Simulation summary

* W2PtS6 (P3m1): DFT-LDA density of states within about 0.2 eV of the Fermi level 0.352 states/eV per atom
* W4N3 (I4/mmm): GGA-PBE density of states within about 0.2 eV of the Fermi level 0.690 states/eV per atom
* B2 TiNi (Pm-3m): DFT-LDA density of states within about 0.2 eV of the Fermi level 1.398 states/eV per atom, mean Fermi velocity 3.392 10⁵ m/s
* ordered Zr0.5Ti0.5Ge (R-3m), -0.8% [0001] uniaxial strain: DFT-LDA density of states within about 0.2 eV of the Fermi level 0.275 states/eV per atom